Within PBE+D3, a (11-20)-oriented surface of strontium zinc aluminum silicide SrZnAlSi<sub>2</sub> (P3m1, no. 156) (8.3 Å film) (remark: doubtful: it includes the strain energy of another functional's geometry) is found to have a surface energy of 1.0 J/m2.

Within r²SCAN+D3(BJ), the anti-NiAs-type NbN(11-20) surface (9.0 Å film) is found to have a work function of 3.9 eV. As measured, NbN (phase not stated) has a work function of 3.92 eV.

Within revPBE, the W(111) surface (Im-3m, no. 229) (5.5 Å film) is found to have a work function of 4.1 eV. Experimentally, it has a work function of 4.39 eV (single crystal, (111) face, Nichols data set).

the TiTaCN(11-20) surface (R3m, no. 160) (9.2 Å film) was studied in GGA-PBEsol, where its surface energy equals 3.2 J/m2.

Within GGA-PBEsol, a neutral missing germanium atom in GeSi<sub>2</sub>O<sub>6</sub> (C2, no. 5) (36-atom cell) is found to have a mean outward shift of the defect site's first shell of neighbours of -0.168 Å and a largest shift of a host atom of 0.314 Å.

the Y<sub>2</sub>Ni<sub>2</sub>SiTe(11-20) surface (R3m, no. 160) (8.6 Å film) was studied in GGA-PBE, where its ionization energy equals 2.7 eV.

the AgO<sub>4</sub>I(100) surface (I-42m, no. 121) (5.2 Å film) was studied in PBE+D3 (remark: doubtful: it includes the strain energy of another functional's geometry), where its surface energy equals 0.4 J/m2.

Neutral antisite aluminum on the sulfur sublattice (next to 1 Al and 3 Ga) in gallium aluminum sulfide GaAlS<sub>3</sub> (P-1, no. 2) (30-atom cell, from the pure elements) was studied in GGA-PBEsol, where its defect formation energy equals 2.9 eV.

Within GGA-PBE, a neutral Sn-on-Ge antisite in GeSnO4 (Pmn21) (24-atom cell, from the pure elements) (remark: doubtful: it includes the strain energy of another functional's geometry) is found to have a defect formation energy of 0.2 eV.

Within GGA-PBE, the intermetallic Al<sub>2</sub>Ni(11-20) surface (P-3m1, no. 164) (9.7 Å film) is found to have a surface energy of 1.4 J/m2.

CaZn5 (P6/mmm) was studied in DFT-LDA, where its volume equals 16 Å³/atom.

Within GGA-PBEsol, Zr<sub>4</sub>Nb<sub>2</sub>C<sub>3</sub>N<sub>3</sub> (Pm, no. 6) is found to have a volume of 12 Å³/atom.

The (110) surface of CoPtAuCu (Pmm2) (6.7 Å film) was studied in GGA-PBEsol, where its largest spin moment on one atom equals 1.979 μB.

BaPbHfZrO6 (Pmmm) was studied in GGA-PBE (remark: doubtful), where its hole mass (harmonic mean over directions) equals 1.661 m_e.

Mo<sub>8</sub>MnCoPt<sub>2</sub>Ni<sub>4</sub> (I4/mmm, no. 139) was studied in PBE+rVV10L, where its density of states within about 0.4 eV of the Fermi level equals 0.780 states/eV per atom, its spin polarisation near the Fermi level equals 5.15 % and its largest spin moment on one atom equals 1.037 μB.

Within SevenNet-l3i5 (machine-learned potential), the TaNO(100) surface (C2/m, no. 12) (6.2 Å film) is found to have a surface energy of 0.7 J/m2.